compound	space group	system	functional	remark	result
Hf<sub>8</sub>Si	#139	titanium at the hafnium position (next to 10 Hf and 2 Si), 1/24 substitution	DFT-PBEsol	-	electronic DOS in a window of about ±0.4 eV centered on the Fermi energy 1.006 states/eV per atom
ordered In<sub>0.7</sub>Ga<sub>0.1</sub>Al<sub>0.2</sub>P<sub>0.8</sub>Sb<sub>0.2</sub>	#6	-	MACE-MPA-0+D3(BJ) (machine-learned potential)	-	cell volume per atom 25.5 Å³ per atom
Pb<sub>4</sub>SnSeTe<sub>4</sub>	#166	-	DFT-r2SCAN	doubtful	CBM effective mass 0.15 m0
Pt<sub>5</sub>Al	#65	-	r2SCAN+SOC	-	electronic DOS in a window of about ±0.2 eV centered on the Fermi energy 0.763 states/eV per atom
ordered Hf<sub>0.5</sub>Ti<sub>0.5</sub>TaO<sub>4</sub>	#8	nitrogen at the oxygen position (site 4 of 8), 1/24 substitution	DFT-PBEsol	doubtful: the cell isn't fully relaxed	electronic DOS in a window of about ±0.4 eV centered on the Fermi energy 0.240 states/eV per atom
L12-ordered CoPt<sub>3</sub>	-	rhodium at the cobalt position, 1/8 substitution	DFT-r2SCAN	doubtful	substitution energy E<sub>sub</sub> 0.46 eV
BaTaSe3	P63/mmc	-	AM05	-	electronic DOS in a window of about ±0.4 eV centered on the Fermi energy 0.386 states/eV per atom
AgBO2	I-42d	(110) surface, 4.9 Å film	GW (G0W0@r2SCAN)	-	computed smallest direct gap 4.325 eV